Computed values

Zr2CoAg2 in I4/mmm was studied in DFT-LDA, where its average volume per atom equals 16.7 Å³ per atom.
Zr4Te3 in C2/m was studied in r²SCAN+rVV10, where its net spin moment equals 0.00 μB per atom.